formula & symmetry & system & functional & remark & result \\
\hline
Ge:Al (Fd-3m, [Al] = 8.1×10²⁰ cm⁻³, 1.85% of Ge sites) & - & periodic array of neutral dopants, at the undoped r2SCAN lattice, no spin-orbit coupling, conduction band edge taken at L & HSE06 on r2SCAN geometries & not checked against measurements & hole Fermi energy (E_v − E_F) with the acceptors replaced by host atoms and their holes compensated by jellium 0.367 eV \\
CsCl-type RuAl(110) with 8.0 H atoms per nm², deposited at random and annealed & - & mean of 2 samples, 101 Å² surface cell & DFT-r2SCAN & not checked against measurements & k∥-conserving fraction of electron reflection 0.82; fraction of electrons undergoing interband reflection 0.32 \\
adsorbate-free Ge(100) with dimers buckled in a p(2×2) pattern relative to a-SiO₂ (OH coverage 4.1 nm⁻²) & - & initial uptake of PCl3 with no inhibitor, precursor at 10 Pa & transition-state theory on rev-vdW-DF2//r2SCAN+rVV10 (no better than guessing on published processes) & this method missed its lab check on sticking probabilities; first steps on ideal surfaces, not a film's selectivity; one patch of a glass that a learned potential made; the limits are for a further step that takes 1 s or no time; the slab has a lower form; this approach missed its lab check on selectivity; uptake on bare Ge may be too low & lower bound on log10 of the ratio of the uptake rate on bare Ge to that on SiO₂ at 400 °C 7.3; lower bound on log10 of the ratio of the uptake rate on bare Ge to that on SiO₂ at 500 °C 4.8; lower bound on log10 of the ratio of the uptake rate on bare Ge to that on SiO₂ at 600 °C 2.8; upper bound of log₁₀ of the uptake rate on bare germanium relative to SiO₂ at 400 °C 9.2; upper bound of log₁₀ of the uptake rate on bare germanium relative to SiO₂ at 500 °C 8.1; upper bound of log₁₀ of the uptake rate on bare germanium relative to SiO₂ at 600 °C 7.2 \\
free-standing wurtzite (P6_3mc) AlN(0001) slab with 3 cation layers & - & 2×2 cell, with 3 × (OH⁻ added on the positive face and H⁺ added on the negative face) per 33 Å² cell & LDA on r2SCAN+rVV10 geometries & not checked against measurements & surface energy per unit area (mean of both faces, relative to the crystal and free H2O at 0 K) -0.3 J/m2; relative energy (bulk P63mc wurtzite plus free H₂O at 0 K set to zero) -89.8 meV per cation \\
gaseous GaFBr & - & name: bromofluorogallium & ωB97M-V//ωB97X-D3(BJ) & - & Ga 4s AO contribution to the excess-electron MO (optimized anion) 41 %; Br 4p AO contribution to the excess-electron MO (optimized anion) 34 %; Ga 4p AO contribution to the excess-electron MO (optimized anion) 13 %; F 2p AO contribution to the excess-electron MO (optimized anion) 8 %; excess-electron orbital weight outside the occupied free-atom shells (relaxed anion) 4 %; root-mean-square radius of the excess electron's orbital at the optimized anion geometry 2.1 angstrom \\
wurtzite AlN with Li on 8.33% of the cation sites and Ti on 16.7% of the cation sites & - & stress-free, one quasi-random Al36Ti8Li4N48 cell & DFT-PBEsol & the same calculation in r2SCAN+rVV10 missed its lab check & piezoelectric coupling coefficient k_t^2 14.8 % \\
CH₃CH₂I* → CH₃CHI* + H* on Ru(0001) & - & - & RPBE//rev-vdW-DF2 & not checked against measurements & reaction energy for separately adsorbed reactants and products 1.84 eV \\
gas-phase ligand exchange Ir(EtCp)(cod) + Al(CH3)3 → Ir(CH3)(cod) + Al(EtCp)(CH3)2 & - & cod: 1,5-cyclooctadiene & transition-state theory with Eckart tunneling on ωB97M-V//ωB97X-D3(BJ) & not checked against measurements & decadic logarithm of the fraction of reactive collisions in the infinite-pressure limit at 100 °C -24.8; decadic logarithm of the fraction of reactive collisions in the infinite-pressure limit at 200 °C -19.2; decadic logarithm of the fraction of reactive collisions in the infinite-pressure limit at 300 °C -16.3; decadic logarithm of the fraction of reactive collisions in the infinite-pressure limit at 400 °C -14.7 \\
pristine Cu(111) & - & Ga atom (bonded to C, and to 3 Cu of the surface) of intact adsorbed GaMe, coverage 1.14 per nm² & PBEsol ΔSCF on r2SCAN+rVV10 geometries & its lab check passed, but had no case like this; its calibration, in a metal, may not carry over & E_B(Ga 2p3/2) (E_F = 0, calibrated to one experimental line) 1116.56 eV \\
H₃O⁺-assisted hydrolysis of GaCl₂(H₂O)–PH₂ (a cluster mimicking GaP) at the Ga–P bond in water & - & 3 further explicit waters, etchant at 1 mol/L, hydrolysis & ωB97M-V/SMD//B3LYP-D4 & this method missed its lab check; the metal has fewer neighbors than in many solids, so may react far more easily than its film; the metal may hold too few waters; ωB97M-V's barriers on metals are below measured ones & gas-phase electronic contribution to the activation free energy at 25 °C -20.6 kJ mol⁻¹; continuum solvation contribution to ΔG‡ at 25 °C 23.4 kJ mol⁻¹; zero-point correction to the Gibbs free energy barrier at 25 °C 0.5 kJ mol⁻¹; thermal enthalpy correction to ΔG‡ (excluding ZPE) at 25 °C -4.3 kJ mol⁻¹; entropic contribution (−TΔS‡) to the Gibbs free energy of activation at 25 °C 63.8 kJ mol⁻¹ \\
BaSnO₃ in its perovskite form & - & (110) film at 0% biaxial strain, space group C2/m, pseudocubic axes a ≤ b, single domain at 0 K and fixed strain & DFT (LDA) & not checked against measurements; its symmetry isn't settled & relative permittivity normal to the film between −1 and +1 MV/cm 20.5; out-of-plane induced polarization at 1 MV/cm 1.72 μC/cm2; energy density ∫E dP on charging to 1 MV/cm along the surface normal 0.86 J/cm³ \\
aqueous cleavage of the Si-N bond of SiF3-N(SiH3)2 (a cluster model of silicon nitride) by NH2OH (by its O) & - & 3 further explicit waters, etchant at 1 mol/L, associative path & ωB97M-V/SMD//B3LYP-D4 & this method missed its lab check; ωB97M-V's Si-N barriers are far below those from measured etch rates & Gibbs free energy barrier at 25 °C (largest rise from the reactants or any preceding minimum) 56.9 kJ mol⁻¹; per-bond log10 TST rate (rate in s⁻¹) for 1 M etchant at T = 25 °C 2.8 \\
hexagonal SiC (4H, P6₃mc) with 1.0×10²¹ Ga atoms/cm³ occupying 2.08% of the Si positions & - & periodic array of neutral dopants, site beside 4 C (hexagonal), at the undoped r2SCAN lattice, site symmetry 3m, no spin-orbit coupling & LAK on r2SCAN geometries & not checked against measurements; another form is close in energy, and other methods may prefer it & Fermi level depth below the valence band maximum (undoped host, rigid-band approximation, same hole concentration) 0.165 eV; g(E_F) of the undoped host in the rigid-band model at equal hole concentration 9.2e+21 per eV per cm³ \\
Ge₃Lu₃Ni₂ & Cmcm & r2SCAN structure, axes a < b < c & r2SCAN + Boltzmann transport with a constant mean free path & not checked against measurements & three-axis-averaged transverse orbital Δρ/ρ(0) at Bℓ = 100 T nm (ℓ the mean free path) 1.2 %; three-axis-averaged transverse orbital Δρ/ρ(0) at Bℓ = 1000 T nm (ℓ the mean free path) 31 %; orbital Δρ_∥/ρ_0 averaged over three axes at Bℓ = 100 T·nm 0.35 %; orbital Δρ_∥/ρ_0 averaged over three axes at Bℓ = 1000 T·nm 6.3 % \\
H-passivated Si(110) & - & reaction SiCl4(g) + H* → SiCl3* + HCl(g) (exchange with a surface group; the two bonds swap partners) at a surface Si atom, 1.25 nm² cell & transition-state theory on RPBE//r2SCAN+rVV10 & not checked against measurements; another reaction may be faster & base-10 logarithm of the per-site rate (s⁻¹, per free site) of barrier crossing from the gas at 1 Torr and 400 °C -22.8; base-10 logarithm of the per-site rate (s⁻¹, per free site) of barrier crossing from the gas at 1 Torr and 600 °C -17.0; base-10 logarithm of the per-site rate (s⁻¹, per free site) of barrier crossing from the gas at 1 Torr and 800 °C -13.2; base-10 logarithm of the per-site rate (s⁻¹, per free site) of barrier crossing from the gas at 1 Torr and 1000 °C -10.7 \\
gas-phase dissociation Si(OH)3(OMe) → Si(OH)3 + OCH3 & - & - & B2GP-PLYP-D3(BJ)//ωB97X-D3(BJ) & not checked against measurements & BDE(0 K) 5.30 eV \\
the aqueous half-reaction [MnF(H2O)5]²⁺ + e⁻ ⇌ [MnF(H2O)5]⁺ & - & - & r2SCAN-D4/SMD//B3LYP-D4 with 12 explicit outer waters & the method's mean absolute error on like measurements is 0.30 V & standard electrode potential relative to the standard hydrogen electrode (SHE) 0.80 V \\
amorphous 1:3:6 indium-gallium-zinc oxide & - & O atom (bonded to 1 In, 1 Ga and 2 Zn; 3.65 Å from the defect) at interstitial H (charge +1; as a hydroxyl; nearest metals Zn at 2.5 Å, Zn at 2.5 Å, Zn at 2.5 Å, In at 2.6 Å and Zn at 3.1 Å) & DFT-r2SCAN & not checked against measurements; a learned potential made the glass; without the cell's charged background, about 0.2 eV higher per unit of positive charge; with the core hole its sign may differ & initial-state chemical shift of the O 1s binding energy from its mean in the defect-free film 0.62 eV; O 1s binding energy shift without final-state effects, relative to the same atom in the absence of the defect 0.10 eV \\
rutile modification of TiO₂ & - & (111) film at -0.5% biaxial strain, space group C2/m & DFT (LDA) & not checked against measurements & strain energy E_strain relative to the zero-stress cell 1.9 meV per formula unit; average in-plane stress (tensile positive) -2.3 GPa \\
gas-phase reaction RhCp(CO)(N2) → RhCp(N2) + CO & - & - & CCSD(T)//PBE0-D3(BJ) & not checked against measurements & bond dissociation enthalpy at 298 K 222.0 kJ mol⁻¹ \\
ruthenium–lutetium neutral-atom pair in isolation & - & lowest electronic state found, relative to the separate atoms & scalar-relativistic r2SCAN & not checked against measurements & V(r = 0.8 Å) 595.8 eV; V(r = 0.9 Å) 347.2 eV; V(r = 1 Å) 204.0 eV; V(r = 1.1 Å) 120.8 eV; V(r = 1.2 Å) 71.32 eV; V(r = 1.3 Å) 41.20 eV \\
transition state of the gas-phase reaction Hf(CH3O)3Cp + SiH(NH2)3 → HfH(CH3O)2Cp + Si(NH2)3(OCH3) & - & singlet path; second reactant: a molecular model of a hydride on nitride; surface modeled: silicon nitride & ωB97X-D3(BJ) & another of the model's groups binds in the highest saddle, which may lie too low & Si···O separation in the nascent bond 1.80 angstrom; Si–O Mayer bond order (forming bond) 0.73 \\
unimolecular gas-phase decomposition of InH₃(PH₃) to InH₃ + PH₃ & - & - & B2GP-PLYP-D3(BJ)//ωB97X-D3(BJ) & not checked against measurements & BDE(0 K) 0.45 eV \\
CoSi & P2₁3 & isolated 0.62 nm thick (110) slab, 12 atomic layers, both faces Si-terminated and cut 0.58 Å above the next Co/Si layer & DFT-r2SCAN & not checked against measurements; magnetic here, unlike the bulk, perhaps spuriously & per-atom excess energy E_exc vs. bulk (0 K) 0.435 eV per atom; energy relative to bulk, normalised to the nominal surface area (T = 0 K) 2.05 J/m2 \\